HfAu4Zn [C2/m], (100) surface, ending in Au over Au and HfZn; r2SCAN; surface energy 1.43 J/m2
CsAgI2Br6 [P1, no. 1]; r2SCAN+rVV10; nearest neighbours (Br–Br) 2.45 Å; nearest neighbours (Ag–Br) 2.63 Å; nearest neighbours (I–Br) 2.66 Å; nearest neighbours (Cs–Br) 3.63 Å